First-principles data

At the a learned potential, quasi-harmonic to first order, on a structure that the potential relaxed and DFT didn't level, NiSrCs$_{2}$F$_{6}$ (No. 225) shows a mean linear thermal expansivity at 300 K calculated with a machine-learned force field (MLFF) of 15.6 10⁻⁶/K, an average linear CTE (300–1000 K, MLIP) of 16.8 10⁻⁶/K, a MLIP-predicted mode-averaged Gruneisen parameter at T = 300 K of 1.34, a thermal pressure coefficient at 300 K from a machine-learning potential of 2.92 MPa/K, a linear thermal expansion coefficient along the a axis at 300 K from a machine-learning potential of 15.6 10⁻⁶/K and a b-axis CTE at 300 K (ML potential) of 15.6 10⁻⁶/K.
At the a learned potential, quasi-harmonic to first order, on a structure that the potential relaxed and DFT didn't level, Cr$_{4}$Bi$_{3}$SmO$_{12}$ (No. 6) shows a mean linear thermal expansivity at 300 K calculated with a machine-learned force field (MLFF) of 8.0 10⁻⁶/K, an average linear CTE (300–1000 K, MLIP) of 9.3 10⁻⁶/K, a MLIP-predicted mode-averaged Gruneisen parameter at T = 300 K of 1.59 and a thermal pressure coefficient at 300 K from a machine-learning potential of 4.57 MPa/K.
According to a learned potential, quasi-harmonic to first order, on a structure that the potential relaxed and DFT didn't, VSi$_{2}$ (No. 180) has a mean linear thermal expansivity at 300 K calculated with a machine-learned force field (MLFF) of 8.3 10⁻⁶/K, an average linear CTE (300–1000 K, MLIP) of 9.4 10⁻⁶/K, a MLIP-predicted mode-averaged Gruneisen parameter at T = 300 K of 1.57, a thermal pressure coefficient at 300 K from a machine-learning potential of 4.29 MPa/K, a linear thermal expansion coefficient along the a axis at 300 K from a machine-learning potential of 8.8 10⁻⁶/K and a b-axis CTE at 300 K (ML potential) of 8.8 10⁻⁶/K. As measured, VSi2 (P6222) has a linear thermal expansion coefficient of 11.2 10⁻⁶/K (C40) and a linear thermal expansion coefficient of 11.2 10⁻⁶/K (298 K).
At the a learned potential, quasi-harmonic to first order, on a structure that the potential relaxed and DFT didn't level, Sc2ZrS5 (C2/m) shows a mean linear thermal expansivity at 300 K calculated with a machine-learned force field (MLFF) of 9.5 10⁻⁶/K, an average linear CTE (300–1000 K, MLIP) of 10.2 10⁻⁶/K, a MLIP-predicted mode-averaged Gruneisen parameter at T = 300 K of 0.79 and a thermal pressure coefficient at 300 K from a machine-learning potential of 1.33 MPa/K.